Simulation summary

* elpasolite LaNaCs2Cl6, temperature: 300: PET-OMat, anharmonic (SCPH), static frequency at 300 K (on a structure that the potential relaxed and DFT didn't) static-limit frequency of the softest q = 0 optical phonon at 300 K from SCPH with a machine-learned force field -8 cm^-1